Simulation summary

reaction HCl* → Cl* + H* on Al/Ir-terminated IrAl(110) precovered with 7.8 Cl per nm², lateral cell area: 1.02 nm² / rev-vdW-DF2 (remark: the barrier may be too high, as the path starts above the reactants' lowest state; the layer rearranges into a higher form than its reference, and a lower one may exist) / breaking Cl-H bond distance at the TS: 1.53 angstrom / magnitude of the imaginary frequency at the transition state in the rigid-slab approximation: 440 cm⁻¹ / total net Bader charge of the adsorbed species in the TS geometry: -0.32 e / ZPE difference between transition state and initial state: -0.07 eV
GaN(0001) with three Cl for every four top Ga atoms, reaction Ga* + Cl* + H2(g) → GaH* + HCl(g) at a top Ga atom (originally bonded to 3 N and 2 Cl), A = 1.05 nm² per surface cell / HSE06-D3(BJ)//r2SCAN+rVV10 (remark: not checked against measurements; the polar slab has an unscreened field) / reaction energy of ligand uptake: 0.87 eV
TaN (tantalum nitride) [P$\bar{6}$2m, hexagonal], scandium diffusion via vacancies, substitutional on the Ta site, paired with V_Ta / r²SCAN (remark: not checked against measurements; may not be converged with the cell's size) / impurity–vacancy binding energy (positive if attractive): -0.39 eV
clean C54-TiSi$_2$(001), P atom (bonded to 3 Cl, and to Ti of the surface) of intact adsorbed PCl3, surface coverage 0.64 nm⁻² / r2SCAN ΔSCF on r2SCAN+rVV10 geometries (remark: not checked against measurements; the thin slab distorts; the surface is metastable, as it has a lower form; at best metastable, as a reacted form is lower) / E$_B$(P 2p3/2) + Φ(adsorbate-free surface) − E$_B$(P 2p3/2 of P bonded to 3 Cl in gas-phase PCl$_3$): -4.15 eV / initial-state P 2p3/2 binding energy shift (vs. P bound to 3 Cl in gaseous PCl$_3$, work function of the adsorbate-free surface added): -0.46 eV / final-state (FS) term of the P 2p3/2 CLS (ref. P bound to 3 Cl in PCl$_3$ gas, adsorbate-free surface WF added): -3.69 eV